Calculated properties

Compound & Case & Theory & Formation energy [eV] \\
\hline
2H-GaCuO2 & H_i[0] defect, vs. pure elements, 32 atoms/cell & SevenNet-l3i5 (machine-learned potential) & 0.69 \\